First-principles data

Formula & Functional & Remark & Result \\
\hline
single copper adatom on copper (111) with germanium on a quarter of the top-layer lattice sites & RPBE & not checked against measurements; the added element's arrangement is assumed & surface migration energy by the hopping mechanism, easiest direction 0.103 eV \\
a single Ru adatom on W(110) with Ag in a quarter of its top layer & RPBE & not checked against measurements; the added element's arrangement is assumed & surface migration energy by the hopping mechanism, easiest direction 2.073 eV; E_exch, barrier for swapping with a top-layer atom 1.309 eV \\
a single P adatom on Mo(110) & DFT-PBEsol & the same calculation in r2SCAN+rVV10 missed its lab check on barriers & surface migration energy by the hopping mechanism, easiest direction 0.845 eV \\
a single W adatom on Ru(0001) with Sn in a quarter of its top layer & r2SCAN+rVV10 & not checked against measurements; the slab's magnetism may be an artefact; the added element's arrangement is assumed & surface migration energy by the hopping mechanism, easiest direction 1.970 eV; E_exch, barrier for swapping with a top-layer atom 1.985 eV \\